{"compound": "Ni6CuNb", "space_group": "Cmmm", "method": "SevenNet-l3i5 (machine-learned potential)", "volume [Å^3/atom]": 12}
{"compound": "GaTi2N", "space_group": "R3m", "method": "MACE-MPA-0 (machine-learned potential)", "formation energy from the elements [eV/atom]": -1.2}